Compound & Space group & Case & Functional & Remark & Calculated bandgap [eV] \\
\hline
(010) monoclinic In₃BAs₂Sb₂ surface & Cm, no. 8 & 4.2 Å film & HSE & - & 1.71 \\
In3Al2PSb4 & R3m & (11-20) surface, 6.6 Å film & PBEsol+D3 & - & 0.38 \\
Pt2AgSe3 & P-3m1 & - & GW (G0W0 from HSE06) & doubtful & 0.36 \\
tetragonal Mn₂NiAl₃ & P4/mmm, no. 123 & - & DFT-LDA & - & 0.00 \\
orthorhombic Zr₂Hf₄SeS & Amm2, no. 38 & - & HSE & - & 0.00 \\
(100) tetragonal Ag₂AlBSe₄ surface & I-4, no. 82 & 14.4 Å film & HSE03 & - & 1.32 \\
tetragonal PuOBr (plutonium oxybromide) & P4/nmm, no. 129 & (100) slab, 4.0 Å film & HSE & - & 2.71 \\
(001) monoclinic Ti₂Ta₂Nb₂C₃ surface & C2/m, no. 12 & 21.7 Å film & r²SCAN & - & 0.00 \\
(100) tetragonal AgZnVO₄ surface & I-4, no. 82 & 12.6 Å film & HISS & - & 4.53 \\
monoclinic Sc₅Co & C2/m, no. 12 & - & HSE & - & 0.00 \\
Zr3N & R-3c & (10-10) surface, 8.1 Å film & r²SCAN & - & 0.00 \\
(11-20) rhombohedral Sc₂AsTe surface & R-3m, no. 166 & 13.8 Å film & r²SCAN & - & 0.00 \\